Calculated properties

underdense amorphous InGaZnO4 of density 5.53 g/cm³, Zn atom (neighbours O at 1.98, 2.05, 2.08 and 2.09 Å; H at 1.75 Å; nearest metal Ga at 3.03 Å; 1.75 Å from the defect) at interstitial H (charge -1; as H on metal; nearest metals Zn at 1.8 Å, In at 1.9 Å, Ga at 2.6 Å, Zn at 2.7 Å and Ga at 3.4 Å) by r2SCAN meta-GGA (remark: not checked against measurements; a learned potential made the glass; usually not the lowest form at this charge; without the cell's charged background, about 0.2 eV higher per unit of positive charge; with the core hole its sign may differ) -> Zn 1s XPS binding energy shift (initial-state approximation) referenced to the mean of all Zn sites in the defect-free film 0.28 eV, defect-induced initial-state shift in the Zn 1s binding energy of the same atom -0.01 eV